Q: What does DFT-HSE06 give for cubic Al1 Cu4 Ta1 (F$\bar{4}$3m, cubic)?
A: The lowest optical phonon at the zone centre (negative if imaginary) is 62.31 cm⁻¹.

Task: estimate the DFT-r2SCAN result for trigonal Cd2 Hg1 Mg1 Te4 (P3m1, trigonal).
Answer: lowest optical phonon at the zone centre (negative if imaginary) 20.32 cm⁻¹, mean lattice thermal conductivity at 300 K 2.120 W/(m K), lattice thermal conductivity across the c axis at 300 K 2.413 W/(m K) and mean lattice thermal conductivity at 300 K with a single isotope of each element 2.152 W/(m K)

Q: What does PET-MAD-S 1.6 (machine-learned potential) give for tetragonal Nb1 Sb1 Si1 (P4/nmm, tetragonal)?
A: The lowest optical phonon at the zone centre (negative if imaginary) is 117.2 cm⁻¹.

Task: estimate the DFT-PBEsol result for trigonal Al2 O9 Sr3 Ti1 (P$\bar{3}$m1, trigonal) (-0.5% biaxial strain in the (0001) plane).
Answer: lowest optical phonon at the zone centre (negative if imaginary) 126.1 cm⁻¹

Q: What does r²SCAN+D3(BJ) give for monoclinic H1 Lu1 Se1 Te1 (Pm, monoclinic) (on the lattice of YHTeSe)?
A: The lowest optical phonon at the zone centre (negative if imaginary) is 30.53 cm⁻¹.

Task: estimate the DFT-PBEsol result for Ta3MoSiP3 (Amm2).
Answer: lowest optical phonon at the zone centre (negative if imaginary) 87.04 cm⁻¹, electron-phonon coupling constant λ 0.162 and electrons' mean free path at 300 K 12.58 nm

Q: What does DFT-r2SCAN give for HgZnSeTe (R3m)?
A: The lowest optical phonon at the zone centre (negative if imaginary) is 18.40 cm⁻¹.

Task: estimate the DFT-PBEsol result for trigonal As2 Na2 Th1 (P$\bar{3}$m1, trigonal) (+2.4% biaxial strain in the (11-20) plane, other dimensions held).
Answer: lowest optical phonon at the zone centre (negative if imaginary) 98.40 cm⁻¹

Q: What does DFT (LDA) give for rhombohedral As2 S1 Te2 (R$\bar{3}$m, rhombohedral)?
A: The lowest optical phonon at the zone centre (negative if imaginary) is 54.50 cm⁻¹.

Q: What does DFT-PBEsol give for tetragonal Be1 Se2 Zn1 (I$\bar{4}$2d, tetragonal)?
A: The lowest optical phonon at the zone centre (negative if imaginary) is 84.78 cm⁻¹, the mean lattice thermal conductivity at 300 K is 17.59 W/(m K), the lattice thermal conductivity across the c axis at 300 K is 17.73 W/(m K), the lattice thermal conductivity along the c axis at 300 K is 17.30 W/(m K) and the mean lattice thermal conductivity at 300 K with a single isotope of each element is 18.98 W/(m K).

Task: estimate the MACE-MPA-0+D3(BJ) (machine-learned potential) result for monoclinic Ba1 Pb3 S6 Zn2 (C2/m, monoclinic).
Answer: lowest optical phonon at the zone centre (negative if imaginary) -43.15 cm⁻¹

Q: What does SevenNet-l3i5 (machine-learned potential) give for epsilon-Cu$_3$Sn (Pmmn, orthorhombic)?
A: The lowest optical phonon at the zone centre (negative if imaginary) is 77.19 cm⁻¹.

Task: estimate the PET-MAD-S 1.6+D3(BJ) (machine-learned potential) result for rhombohedral Hg1 S3 Te1 Zn3 (R3m, rhombohedral) (-0.8% uniaxial strain along [1-100]).
Answer: lowest optical phonon at the zone centre (negative if imaginary) 15.06 cm⁻¹

Q: What does EAM (force field) give for NiAl (P213)?
A: The lowest optical phonon at the zone centre (negative if imaginary) is 64.15 cm⁻¹.

Task: estimate the SG4 result for L12 HfPt$_3$ (-2.25% biaxial strain in the (001) plane, other dimensions held).
Answer: lowest optical phonon at the zone centre (negative if imaginary) 128.0 cm⁻¹

Q: What does DFT-PBEsol give for monoclinic ordered Sr$_{0.75}$Ca$_{1.25}$As (C2, monoclinic) (+3.38% shear strain between [010] and [001])?
A: The lowest optical phonon at the zone centre (negative if imaginary) is 34.73 cm⁻¹.